First-principles data

At the r2SCAN on HSE06 geometries level, Au on Si's site next to Bi on Si's site in diamond cubic Si (space group Fd-3m) (charge +1, spin 3/2, about C3v symmetry, nucleus: Bi with 3 Si at 2.62 Å and 1 Au at 2.75 Å, part of the defect, 2.75 Å from the atom with the most spin) (remark: the ground state is unsure; the isotropic part lacks core polarization) shows an isotropic ²⁰⁹Bi hyperfine coupling a of 641 MHz and an axial ²⁰⁹Bi hyperfine coupling b (A∥ = a + 2b) of 75.5 MHz.
According to DFT-HSE06, Bi on Si's site in β-Si3N4 (space group P63/m) (charge -2, spin 1/2, about Cs symmetry, nucleus: Bi with 4 N at 2.17 to 2.55 Å, part of the defect and with the most spin) (remark: the isotropic part lacks core polarization) has an isotropic ²⁰⁹Bi hyperfine coupling a of -1552 MHz and an axial ²⁰⁹Bi hyperfine coupling b (A∥ = a + 2b) of 682 MHz.